| Crystal | System | Method | Remark | Result |
|---|---|---|---|---|
| clean m-HfO2(-111) | Cl atom (in Cl3Si; bonded to Si, and to Hf of the surface; one of 2 alike) of reacted SiCl4 (split into Cl3Si (on Hf and O) and Cl (on Hf)), adsorbed at a surface density of 0.76 × 10¹⁴ per cm² | HSE06 ΔSCF on r²SCAN+rVV10 geometries | its lab check passed, but had no case like this; other products may be lower | binding energy Eb of the chlorine 2p3/2 level with respect to the vacuum level of the surface without adsorbates (calibrated to one measured line) 205.80 eV |
| Ru(0001), with a quarter layer of O in hcp hollows (2×2) | Cl atom (in Cl4Mo; bonded to Mo) of reacted MoCl5 (split into Cl4Mo (on Ru) and Cl (on Ru)), coverage 0.99 per nm² | RPBE ΔSCF on r²SCAN+rVV10 geometries | its lab check passed, but had no case like this; other products may be lower | BE(Cl 2p3/2) relative to the Fermi edge with single-line experimental calibration 197.45 eV |
| α-cristobalite SiO2(101) with 4.9 single silanols per nm² | Cl atom (in C3H7Cl3MoO; bonded to Mo; accepting an H bond from O; one of 3 alike) of the adsorbed product of the step O-MoCl4* + iPrOH → O-MoCl3(OiPr)* + HCl (earlier: MoCl5 binds at O-H and loses Cl as HCl), coverage 0.61 per nm² | HSE06 ΔSCF on r²SCAN+rVV10 geometries | its lab check passed, but had no case like this; the product may have lower forms | binding energy Eb of the chlorine 2p3/2 level with respect to the vacuum level of the surface without adsorbates (calibrated to one measured line) 204.48 eV |
| a-Al2O3 (7.2 F/nm²) | Cl atom (bonded to Ta; Cl-Ta 2.33 Å) of intact adsorbed TaCl5, adsorbed at a surface density of 0.90 × 10¹⁴ per cm² | HSE06 ΔSCF on r²SCAN+rVV10 geometries | its lab check passed, but had no case like this; one small patch, and a learned potential made the glass; the surface is metastable, as it has a lower form; a bond of the surface opens | binding energy Eb of the chlorine 2p3/2 level with respect to the vacuum level of the surface without adsorbates (calibrated to one measured line) 204.80 eV |
| clean (100) surface of silicon with p(2×2) ordering of buckled dimers | Cl atom (bonded to Si of the surface) of reacted SiH2Cl2 (split into ClH2Si (on Si) and Cl (on Si)), adsorbed at a surface density of 0.85 × 10¹⁴ per cm² | HSE06 ΔSCF on r²SCAN+rVV10 geometries | its lab check passed, but had no case like this; other products may be lower | binding energy Eb of the chlorine 2p3/2 level with respect to the vacuum level of the surface without adsorbates (calibrated to one measured line) 204.00 eV |